perovskite SrTiO3 with 1 Ba for Sr and 1 Hf for Ti in 8 formula units, one quasi-random cell, stress-free, space group R3
functional: r2SCAN+rVV10
remark: not checked against measurements
effective number of neighbours coordinating barium: 11.6
Δr_max(Ba) from the ideal site: 0.08 Å
average bond length at the Ti sites: 1.950 Å
shortest Ti bond length: 1.873 Å
effective number of neighbours coordinating titanium: 5.7
Δr_max(Ti) from the ideal site: 0.14 Å